## Sn₃Si₂ (R3m)
PET-OMAD-S (machine-learned potential) results
bulk elastic modulus: 53 GPa

## In₂SnTe₃S₂ (P1)
PBEsol results
bulk elastic modulus: 17 GPa

## hR24-WB₃
SevenNet-0 (machine-learned potential) results
bulk elastic modulus: 287 GPa

## TiNiSi (C2/m)
SevenNet-0 (machine-learned potential) results
bulk elastic modulus: 164 GPa